Simulation summary

Task: estimate the r2SCAN+SOC result for molybdenum at the niobium position in hexagonal Nb₂CuC [P6₃/mmc, hexagonal] (site fraction 1/16).
Answer: density of states within about 0.4 eV of the Fermi level 0.608 states/eV per atom

Q: What does HSE06 hybrid DFT give for tetragonal ZrFeNiSi₂ (100) [I-4m2, tetragonal] (5.6 Å thick layer)?
A: The density of states within about 0.2 eV of the Fermi level is 0.388 states/eV per atom, the spin polarisation near the Fermi level is 34.99 % and the largest spin moment on one atom is 2.607 μB.

Q: What does DFT (PBEsol) give for a neutral sodium-on-lithium antisite in tetragonal K₂NaLiTe₂ [P-4m2, tetragonal] (48-atom supercell, referenced to the pure elements)?
A: The formation energy is 0.16 eV.

Task: estimate the HSE06 hybrid DFT result for orthorhombic CsBr₃ (010) [Pnma, orthorhombic] (13.1 Å thick layer).
Answer: computed band gap 3.46 eV

Task: estimate the DFT (PBEsol) result for nickel at the iridium position in cubic Ti₆IrBi [Pm-3, cubic] (site fraction 1/4).
Answer: substitution energy 1.55 eV

Task: estimate the r2SCAN meta-GGA result for zinc at the cobalt position in monoclinic La₃Co₂Sn₇ [P2/m, monoclinic] (site fraction 1/4).
Answer: substitution energy 0.09 eV

Q: What does rVV10 give for I substituting for Se (next to 3 Zr) in ZrPtSe2Te2 [P3m1] (1 in 8)?
A: The substitution energy is 0.24 eV.

Q: What does HSE06 hybrid DFT give for a neutral vacant nitrogen site (next to 3 Nb and 2 Ta) in trigonal TaNbN₂ [P321, trigonal] (36-atom host supercell)?
A: The density of states within about 0.4 eV of the Fermi level is 0.159 states/eV per atom.